First-principles data

Q: What does r²SCAN+rVV10 give for Na2HgO2 [I4/mmm]?
A: The rigidity modulus is 25 GPa and the Young's modulus E is 65 GPa.

Task: estimate the a learned potential, which relaxed it where DFT didn't result for LiBeVS₄ [I222].
Answer: volume of the structure optimised with an ML potential alone 20.85 Å³/atom, E_form (relaxed and evaluated with an ML potential) -0.964 eV atom⁻¹ and energy relative to competing phases after MLIP-only relaxation 179 meV per atom

Task: estimate the r²SCAN+rVV10 result for TlClO2 [P-421m].
Answer: ρ_calc 6.34 g/cm³, signed distance to the hull of all other phases (positive above) 408 meV per atom and cohesive energy per atom 2.61 eV atom⁻¹

Task: estimate the PBE result for ScCrHfO₅ [Cc].
Answer: ρ_calc 6.28 g/cm³ and cohesive energy per atom 6.74 eV atom⁻¹

Q: What does r²SCAN+U give for Na3Ni2O5 [P21/m]?
A: The ρ_calc is 4.30 g/cm³, the signed distance to the hull of all other phases (positive above) is 59 meV per atom and the DOS(E_F) is 0.04 per eV per atom.

Task: estimate the r²SCAN+rVV10 result for VFe₃Ni₄ [Fmmm].
Answer: ρ_calc 8.41 g/cm³, signed distance to the hull of all other phases (positive above) 34 meV per atom, cohesive energy per atom 5.03 eV atom⁻¹ and DOS(E_F) 0.52 per eV per atom

Q: What does r²SCAN+D4 give for C3H4N2I [P-1]?
A: The net magnetization is 0.00 μB per atom.

Task: estimate the HSE06 result for NaPrMn₂O₆ [R32].
Answer: formation energy from the elements -2.14 eV atom⁻¹